{"formula": "alpha-CuAgPO4", "case": "neutral vacancy on the Cu sublattice, 28-atom supercell, elemental reference states", "xc": "GGA-PBEsol", "remark": "doubtful: the cells may be in different spin or electronic states, so their differences needn't come from the stated change", "E_f [eV]": 1.2}
{"formula": "MoSSe", "sg": "P-6m2, No. 187", "case": "neutral vacancy on the Mo sublattice (next to 6 Se), 24-atom supercell, elemental reference states", "xc": "optB86b-vdW", "remark": "doubtful: it includes the strain energy of another functional's geometry", "E_f [eV]": 5.0}